Formula, Case, Method, Remark, Result
Si vacancy on the Si-terminated (011) surface of MnP-type IrSi, "ideal cut, lowest-energy termination", r2SCAN + transition-state theory with r2SCAN vibrations, "this method missed its lab check on pure metals' adatoms; the perfect crystal would probably distort at 0 K; the crystal distorts easily, so it may depend on the cell; may not be converged with the cell's size", "log10(δD_s / cm³ s⁻¹) at 100 °C across [100], stoichiometric crystal -45.2; log10(δD_s / cm³ s⁻¹) at 300 °C across [100], stoichiometric crystal -32.8; log10(δD_s / cm³ s⁻¹) at 400 °C across [100], stoichiometric crystal -29.4"
the Ca vacancy on Ca/Si-terminated CrB-type CaSi(001), ideal cut, r2SCAN + transition-state theory with r2SCAN vibrations, this method missed its lab check on pure metals' adatoms; its lowest form is Si vacancy plus Si on Ca's site; a lower path may exist; may not be converged with the cell's size; this ideal face wouldn't be stable in equilibrium; uses lower magnetic states in which it wasn't relaxed, "log10(δD_s / cm³ s⁻¹) at 100 °C across [100], stoichiometric crystal -57.4; log10(δD_s / cm³ s⁻¹) at 300 °C across [100], stoichiometric crystal -40.4; log10(δD_s / cm³ s⁻¹) at 400 °C across [100], stoichiometric crystal -35.7"
Si vacancy on Ni/Si-terminated fluorite NiSi2(331), "ideal cut, lowest-energy termination", r2SCAN + transition-state theory with r2SCAN vibrations, this method missed its lab check on pure metals' adatoms; which defect holds an off-stoichiometry is unsure; this ideal face wouldn't be stable in equilibrium, "log10(δD_s / cm³ s⁻¹) at 100 °C across [-110], stoichiometric crystal -47.6; log10(δD_s / cm³ s⁻¹) at 300 °C across [-110], stoichiometric crystal -33.5; log10(δD_s / cm³ s⁻¹) at 400 °C across [-110], stoichiometric crystal -29.6"